compound; symmetry; functional; reflectivity for light of wavelength 450 nm [%]; reflectivity for light of wavelength 550 nm [%]; reflectivity for light of wavelength 633 nm [%]; reflectivity for light of wavelength 650 nm [%]
Co2 Ta1 Y1; #123; DFT-r2SCAN; 49; 52; 51; 52
Ba2Pt2Al; R-3m; r2SCAN+rVV10; 44; 41; 45; 47